## orthorhombic Ga₂Os (space group #70)
AM05 results
theoretical widest gap near the Fermi level: 0.695 eV
theoretical gap between filled and empty levels: 0.695 eV